First-principles data

SiH4* dissociation to SiH3* + H* on I/Mo(110) with 6.2 I atoms/nm², 1.12 nm² cell
functional: rev-vdW-DF2
remark: the saddle is mainly another motion than the bond's breaking
Si-H distance in the transition state (breaking bond): 1.55 Å
magnitude of the transition state's imaginary frequency (rigid slab): 53 cm-1
net Bader charge on the adsorbate in the transition state: -0.09 e
zero-point correction to the forward barrier: -0.04 eV